{"formula": "C3H8O6P2Zn", "sg": "P21/c", "xc": "r2SCAN+rVV10", "elastic stiffness constant C46 [GPa]": -1.4}
{"formula": "Ba2Mg3Pt2", "sg": "C2/m", "xc": "DFT-r2SCAN", "elastic stiffness constant C11 [GPa]": 65.3, "elastic stiffness constant C12 [GPa]": 29.3, "elastic stiffness constant C13 [GPa]": 23.9, "elastic stiffness constant C22 [GPa]": 75.9, "elastic stiffness constant C23 [GPa]": 38.5, "elastic stiffness constant C33 [GPa]": 63.0}
{"formula": "Ti6V2Mo", "sg": "P-1", "xc": "DFT-r2SCAN", "elastic stiffness constant C11 [GPa]": 195, "elastic stiffness constant C12 [GPa]": 79.6, "elastic stiffness constant C13 [GPa]": 72.4, "elastic stiffness constant C22 [GPa]": 196, "elastic stiffness constant C23 [GPa]": 102, "elastic stiffness constant C33 [GPa]": 179}
{"formula": "C9H10Br3NO", "sg": "P-1", "xc": "r2SCAN+rVV10", "elastic stiffness constant C24 [GPa]": -0.6, "elastic stiffness constant C25 [GPa]": -0.1, "elastic stiffness constant C26 [GPa]": -0.4, "elastic stiffness constant C34 [GPa]": 0.4, "elastic stiffness constant C35 [GPa]": 2.0, "elastic stiffness constant C36 [GPa]": 1.2}
{"formula": "Cu13CrSi3S16", "sg": "P-43n", "xc": "DFT-r2SCAN", "elastic stiffness constant C11 [GPa]": 123, "elastic stiffness constant C12 [GPa]": 73.8, "elastic stiffness constant C44 [GPa]": 48.7}
{"formula": "YP2", "sg": "P21/c", "xc": "DFT-r2SCAN", "elastic stiffness constant C46 [GPa]": -3.9}
{"formula": "Sr2Ir3ZnGe4", "sg": "P-4m2", "xc": "DFT-r2SCAN", "elastic stiffness constant C11 [GPa]": 146, "elastic stiffness constant C12 [GPa]": 94.4, "elastic stiffness constant C13 [GPa]": 101, "elastic stiffness constant C33 [GPa]": 167, "elastic stiffness constant C44 [GPa]": 41.9, "elastic stiffness constant C66 [GPa]": 17.0}
{"formula": "Ba3Ga2HfO8", "sg": "P-3m1", "xc": "DFT-r2SCAN", "elastic stiffness constant C11 [GPa]": 196, "elastic stiffness constant C12 [GPa]": 62.4, "elastic stiffness constant C13 [GPa]": 52.5, "elastic stiffness constant C33 [GPa]": 238, "elastic stiffness constant C44 [GPa]": 38.5, "elastic stiffness constant C14 [GPa]": -7.5}
{"formula": "Sr(VO)2(AsO4)2", "sg": "P212121", "xc": "r2SCAN+U", "elastic stiffness constant C11 [GPa]": 142, "elastic stiffness constant C12 [GPa]": 56.2, "elastic stiffness constant C13 [GPa]": 50.9, "elastic stiffness constant C22 [GPa]": 162, "elastic stiffness constant C23 [GPa]": 45.9, "elastic stiffness constant C33 [GPa]": 169}
{"formula": "(O2)SnF5", "sg": "C2", "xc": "r2SCAN+rVV10", "elastic stiffness constant C46 [GPa]": -0.2}
{"formula": "La2PtAs", "sg": "Cmcm", "xc": "r2SCAN+rVV10", "elastic stiffness constant C44 [GPa]": 29.5, "elastic stiffness constant C55 [GPa]": 54.9, "elastic stiffness constant C66 [GPa]": 12.9}
{"formula": "V2OF5", "sg": "P1", "xc": "r2SCAN+U", "elastic stiffness constant C45 [GPa]": -0.3, "elastic stiffness constant C46 [GPa]": -4.4, "elastic stiffness constant C56 [GPa]": 27.1}
{"formula": "LiRh3", "sg": "Imm2", "xc": "DFT-r2SCAN", "elastic stiffness constant C11 [GPa]": 398, "elastic stiffness constant C12 [GPa]": 109, "elastic stiffness constant C13 [GPa]": 135, "elastic stiffness constant C22 [GPa]": 349, "elastic stiffness constant C23 [GPa]": 121, "elastic stiffness constant C33 [GPa]": 326}
{"formula": "Ni2Rh3Ir2", "sg": "P-1", "xc": "DFT-r2SCAN", "elastic stiffness constant C44 [GPa]": 161, "elastic stiffness constant C55 [GPa]": 136, "elastic stiffness constant C66 [GPa]": 135, "elastic stiffness constant C14 [GPa]": 24.2, "elastic stiffness constant C15 [GPa]": -37.3, "elastic stiffness constant C16 [GPa]": 13.8}
{"formula": "PtSnTe4", "sg": "P2/m", "xc": "r2SCAN+rVV10", "elastic stiffness constant C44 [GPa]": 35.7, "elastic stiffness constant C55 [GPa]": 23.7, "elastic stiffness constant C66 [GPa]": 11.6, "elastic stiffness constant C15 [GPa]": 3.9, "elastic stiffness constant C25 [GPa]": -13.6, "elastic stiffness constant C35 [GPa]": 11.1}
{"formula": "La4CoAg2", "sg": "C2/m", "xc": "DFT-r2SCAN", "elastic stiffness constant C46 [GPa]": -1.2}